CdTiBrCl5, sheet by PET-OMat-S (machine-learned potential) (remark: doubtful: the cell and its end members may not have kept one structure) -> energy of mixing from CdTiCl6 and CdTiBr6 as such sheets -1.722 meV/atom
CdTiBr₃Cl₃, nanosheet by AM05 (remark: doubtful: the cell and its end members may not have kept one structure) -> energy of mixing from CdTiCl6 and CdTiBr6 as such sheets -3.502 meV/atom